Simulation summary

## hydroxylated α-cristobalite SiO₂(101) (single silanols, 4.9 OH/nm²), band of the Hf-O stretch of OH bonded to Hf (mixed with the bend of OH bonded to Hf; one mode per cell) at the reacting site after the step Hf-O-H* + SiMe3(NMe2) → Hf-O-SiMe3* + HNMe2 (earlier: HfCl4 binds at O-H and loses Cl as HCl, then H2O replaces the grafted group's Cl with OH, releasing HCl (three times)), 1.6 nm² cell
PBEsol results
remark: not checked against measurements; another conformer than in r2SCAN+rVV10; a dipole slope is far from the other methods'; the product may have lower forms; rough, from few k-points
sum of the two in-plane components of the infrared intensity per cell: 130 km/mol

## H/Si(001)-(2×1) (fully covered apart from the reacting sites), band of the rock of SiH2 bonded to Cl and Ge (one mode per cell) at the reacting site after the step SiH2Cl2(g) → SiH2Cl* + Cl* (at neighbouring atoms of two dimers in one row (bare Ge and bare Ge)), 2.4 nm² cell
r²SCAN+rVV10 results
remark: not checked against measurements; the product may have lower forms
surface-normal component of the infrared intensity per cell: 2.2 km/mol

## β-Si₃N₄(0001) covered with NH₂ (6.0 nm⁻²) and NH (6.0 nm⁻²), band of the twist of NH2 bonded to two Si (mixed with the Mo-N stretch of N bonded to Mo and Si; one mode per cell) at the reacting site after the step N-H* + MoCl5 → N-MoCl4* + HCl, 1.5 nm² cell
r²SCAN+rVV10 results
remark: not checked against measurements; other bonds also changed, which the equation doesn't show; the product may have lower forms
surface-normal component of the infrared intensity per cell: 65 km/mol